Calculations on a Ta2TiTe4(110) slab in C2/m (3.5 Å film) with DFT-r2SCAN yield a work function Φ of 4.17 eV. Calculations on the (110) surface of TiNb2Mo in Fm-3m (11.3 Å film) with DFT-r2SCAN yield a work function Φ of 4.52 eV. Calculations on a slab model of the (110) surface of Sn4Zn2Sr3 (about 9 Å thick (on the ordered crystal's own axes), with Pb for the outermost Sn) with DFT-r2SCAN yield a work function Φ of 3.19 eV. Calculations on a slab model of the (10-10) surface of Sn2ZnHf6 (about 13 Å thick (on the ordered crystal's own axes)) with DFT (LDA) yield a work function Φ of 4.29 eV. Calculations on an Ag4Ti(100) slab in I4/m (12.8 Å film) with HSEsol yield a work function Φ of 4.35 eV. With DFT-r2SCAN, we obtain for a free-standing 2D crystal of Sn2TaHf2Se10 in C2/m (1 layer) a work function Φ of 5.48 eV. Calculations on a slab model of the (110) surface of Ir8V (about 11 Å thick ({100} on the underlying cubic axes), with Rh for the outermost Ir) with SOGGA yield a work function Φ of 4.88 eV. Calculations on an Al2Pt3(10-11) slab in P63/mmc (8.8 Å film) with vdW-DF2 yield a work function Φ of 5.09 eV. Calculations on a PdSe(11-20) slab in R3m (21.2 Å film) with DFT-r2SCAN yield a work function Φ of 5.25 eV. Calculations on a Ga3IrY2(10-10) slab in P63/mmc (9.4 Å film) with DFT-HSE06 yield a work function Φ of 3.13 eV. With HSEsol, we obtain for a Ga2Ca2Sr(100) slab in I4/mmm (12.1 Å film) a work function Φ of 2.87 eV. With DFT-HSE06, we obtain for a slab model of the (110) surface of AuPdLaCa (about 10 Å thick) a work function Φ of 2.68 eV. Calculations on a GaNiZr(10-10) slab in P-62m (5.9 Å film) with DFT-HSE06 yield a work function Φ of 3.78 eV. Calculations on an AgRhTe4(100) slab in P2/m (20.5 Å film) with optB86b-vdW yield a work function Φ of 5.13 eV. Calculations on a Pd3NbZr4(110) slab in P4/mmm (4.8 Å film) with DFT-HSE06 yield a work function Φ of 3.84 eV. Calculations on an AlInSr3Si2(010) slab in Imm2 (7.2 Å film) with DFT-HSE06 yield a work function Φ of 3.22 eV.